Simulation summary

Q: What does r2SCAN meta-GGA give for CdAg₂SiSe₃S (Cm, monoclinic)?
A: The ρ is 5.24 g cm⁻³, the E_compound − E_competing phases is 33 meV/atom and the E_coh per atom is 3.22 eV per atom.

Task: estimate the a device simulation on DFT inputs result for AlGeO₃ (P-31m, trigonal) (wavelength: 213, thickness: 1200, diameter: 40, bias: 3, gap: HSE06, bands: semilocal, electron mobility: 60) (remark: with an input set by hand).
Answer: electron mobility (μe) in the PD 60.0 cm²/Vs

Q: What does r2SCAN meta-GGA give for the GaCo₃Ge₂ (10-10) surface (P6/mmm, hexagonal)?
A: The surface energy σ is 1.73 J/m^2.

Q: What does DD-r2SCANH with spin-orbit coupling give for ordered ZnTe₀.₂₅Se₀.₇₅ (R3m, rhombohedral)?
A: The computed E_gap is 1.56 eV.

Task: estimate the Boltzmann equation in the hybrid HSE06, with O's mass set to 50.9 result for vanadium monoxide (Pmmn, orthorhombic) (temperature: 300, mass of: O, mass: 50.9) (remark: without scattering by spins).
Answer: b-axis lattice thermal conductivity κ_lat at 300 K with mass substitution on one element (HSE06, phonon BTE) 59.35 W/(m K) and HSE06 phonon thermal conductivity in the c direction at 300 K from the Boltzmann transport equation with the mass of one atomic species changed 54.71 W/(m K)

Task: estimate the DFT (PBEsol) result for MgBa₄ (I4/mmm, tetragonal).
Answer: ρ 3.74 g cm⁻³, E_compound − E_competing phases 23 meV/atom and D(EF) 1.88 per eV per atom

Q: What does r2SCAN+rVV10 give for Sn₂InBr₅ (I4/mcm, tetragonal)?
A: The net magnetization is 0.00 Bohr magnetons per atom.

Task: estimate the r2SCAN meta-GGA result for the Fe₁₃Tc₃ (111) surface (Amm2, orthorhombic).
Answer: surface energy σ 2.57 J/m^2

Q: What does an optimally tuned hybrid (PBE-based) give for delafossite CuYO₂ (R-3m, rhombohedral)?
A: The optimally tuned αSR is 27.8 % and the Wannier spread Ω of the orbital used for tuning is 1.20 Å².

Task: estimate the r2SCAN meta-GGA result for NbTi₂Sb (P4/mmm, tetragonal).
Answer: mean atomic volume 18.1 Å^3/atom

Task: estimate the HSE06 hybrid DFT result for Ta₂Ba₃O₈ (R-3m, rhombohedral).
Answer: computed minimum direct energy gap 6.11 eV

Q: What does r2SCAN meta-GGA give for the ordered AgCd₀.₅Zn₁.₅InS₄ (011) surface (P1, triclinic)?
A: The surface energy σ is 0.35 J/m^2.

Q: What does Meep, on r2SCAN give for In₅IrSr (P4/mmm, tetragonal)?
A: The ER of the wire-grid polarizer (WGP) at 193 nm is 12.3 dB and the TM transmittance of the wire-grid polarizer at 193 nm is 26 %.

Task: estimate the r2SCAN meta-GGA result for Zr2NbC2 (C2/m).
Answer: clean-limit London penetration depth (r2SCAN, with any spin-orbit correction) 71 nm, r2SCAN superconducting coherence length in the clean limit, including any spin-orbit correction 554 nm, λ × mean-squared phonon energy from r2SCAN (SOC correction included, if any) 593 meV² and Allen-Dynes logarithmic average frequency ωln (r2SCAN, any SOC correction included) 26.2 meV

Task: estimate the r2SCAN meta-GGA result for the Al₂Hf₅C₃ (10-11) surface (R-3m, rhombohedral).
Answer: surface energy σ 2.26 J/m^2

Q: What does r2SCAN meta-GGA give for the (110) surface of Pa2Co6B (Fm-3m)?
A: The electron work function is 4.02 eV.